* tetragonal Au3H7Li2V8 (I-4m2): DFT-PBEsol E_f -0.24 eV atom⁻¹